Task: estimate the LAK result for In2SeI4 [I4/mmm, #139].
Answer: enthalpy of formation -0.5 eV per atom

Task: estimate the SCAN result for BaPd2Au [R-3m, #166] (remark: doubtful: it includes the strain energy of another functional's geometry).
Answer: enthalpy of formation -0.6 eV per atom

Q: What does PBEsol give for Cd3Pt4Ga [I4/mmm]?
A: The enthalpy of formation is -0.4 eV per atom.

Task: estimate the r2SCAN result for Cs2KI3 [P-3m1, #164].
Answer: enthalpy of formation -1.9 eV per atom

Task: estimate the PET-OMAD-S (machine-learned potential) result for In3Al2P4N [Imm2].
Answer: enthalpy of formation -0.3 eV per atom

Q: What does LDA give for YNi3Au2 [P6/mmm, #191]?
A: The enthalpy of formation is -0.4 eV per atom.

Task: estimate the PBEsol result for BeZn5Te6 [P3m1, #156].
Answer: enthalpy of formation -0.4 eV per atom

Q: What does PBEsol give for InGeO3 [P-31m]?
A: The enthalpy of formation is -1.6 eV per atom.